Calculated properties

V2FeW in P4/mmm by PET-OMat-S (machine-learned potential) → ω_max(Γ) of the simulation cell 324.3 cm-1, mixing energy relative to VW and VFe in the Pm-3m structure 24.20 meV/atom
InCa2O3F in P4/nmm by r2SCAN+rVV10 (remark: doubtful: it includes the strain energy of another functional's geometry) → formation energy per atom -2.8 eV/atom